DFT results

Li2MnO6Re (R3, No. 146) by r2SCAN -> atomic volume 9.8 Å3/atom
cerium disilicide (Cmcm, No. 63) by r2SCAN -> atomic volume 21.7 Å3/atom
Br5Cs3Mn (Cmcm, No. 63) by r2SCAN+rVV10 -> computed bandgap energy 3.05 eV
CsI3Ni (Pm-3m, No. 221) by r2SCAN+rVV10 -> formation enthalpy -0.85 eV per atom
CaCo2Sb2 (I4/mmm) by r2SCAN -> magnetic moment 0.36 Bohr magnetons per atom
ScSe2Ti (P-3m1, No. 164) by r2SCAN -> shear modulus μ 52 GPa, Young's modulus of elasticity 129 GPa
C2Os2Y (P-3m1, No. 164) by r2SCAN -> shear modulus μ 90.6 GPa, Young's modulus of elasticity 241 GPa
CuLi2N (Pna2_1, No. 33) by r2SCAN -> theoretical density 3.75 g cm⁻³, energy relative to competing phases 170 meV/atom, E_coh 3.16 eV per atom
B5Cr2EuSi (Imm2, No. 44) by PBE -> shear modulus μ 137 GPa, Young's modulus of elasticity 331 GPa
Zr2BeB3 (P-6m2) by r2SCAN -> formation enthalpy -0.83 eV per atom
potassium tetraoxorhenate(VII) (I-42m, No. 121) by HSE06 -> computed minimum direct band gap 5.69 eV
ScAu2Al (Fm-3m) by LDA -> formation enthalpy -0.77 eV per atom
AlFeH6K (F-43m, No. 216), spin-paired calculation by PBE -> theoretical density 2.43 g cm⁻³, E_coh 2.38 eV per atom, DOS at the Fermi level 0.56 per eV per atom
RbI2Br (Pnma) by G0W0@r2SCAN (with r2SCAN's spin-orbit coupling added) -> computed min. direct gap (G0W0, incl. SOC) 3.41 eV, computed direct QP gap minus fundamental QP gap (G_0W_0, SOC included) 0.00 eV
LiMnSe2 (I-42d, No. 122) by r2SCAN -> theoretical density 3.83 g cm⁻³, energy relative to competing phases 117 meV/atom, E_coh 3.37 eV per atom, DOS at the Fermi level 0.37 per eV per atom
tin(IV) selenide (Pnnm, No. 58) by PBE -> formation enthalpy -0.17 eV per atom; vs experiment: SnSe2 (P-3m1): formation enthalpy = -121.34 kJ/mol, or -0.41919 eV/atom